orthorhombic SnGeS$_{2}$ (Pmc2$_{1}$, No. 26), free-standing 2D crystal, 1 layer / DFT (LDA) (remark: doubtful: it includes the strain energy of another functional's geometry) / E$_{f}$: -0.32 eV atom⁻¹
tetragonal MnFeNi (I4mm, No. 107) / DFT-PBE (remark: not the ground state) / E$_{f}$: 0.06 eV atom⁻¹
trigonal Sc$_{2}$InAl$_{3}$N$_{6}$ (P31m, No. 157) / DFT-PBEsol / E$_{f}$: -1.21 eV atom⁻¹
tetragonal BaMn$_{2}$P$_{2}$ (I4/mmm, No. 139) / PET-OMat-S (machine-learned potential) / E$_{f}$: -0.80 eV atom⁻¹
tetragonal HfZrTi$_{2}$O$_{8}$ (I-4, No. 82) / DFT (LDA) (remark: doubtful: it includes the strain energy of another functional's geometry) / E$_{f}$: -3.64 eV atom⁻¹
Al$_{4}$Te$_{2}$SeS, free-standing 2D crystal / DFT (LDA) (remark: doubtful: it includes the strain energy of another functional's geometry) / E$_{f}$: -0.49 eV atom⁻¹
rhombohedral Lu$_{2}$Zn$_{17}$ (R-3m, No. 166) / DFT-PBEsol / E$_{f}$: -0.21 eV atom⁻¹
HfSnZr$_{2}$O$_{8}$, free-standing 2D crystal / optB88-vdW / E$_{f}$: -2.92 eV atom⁻¹
monoclinic In$_{2}$Al$_{2}$N$_{3}$As (Pm, No. 6) / r2SCAN+D3(BJ) (remark: doubtful: it includes the strain energy of another functional's geometry) / E$_{f}$: -0.57 eV atom⁻¹
hexagonal Zn$_{3}$CdTe$_{4}$ (P6$_{3}$mc, No. 186) / DFT-PBE (remark: doubtful: it includes the strain energy of another functional's geometry) / E$_{f}$: -0.30 eV atom⁻¹
trigonal InGaAlAs$_{3}$ (P3m1, No. 156) / MACE-MPA-0 (machine-learned potential) / E$_{f}$: -0.34 eV atom⁻¹
NbMoSe4 (Pmma) / DFT (LDA) (remark: doubtful: it includes the strain energy of another functional's geometry) / E$_{f}$: -0.78 eV atom⁻¹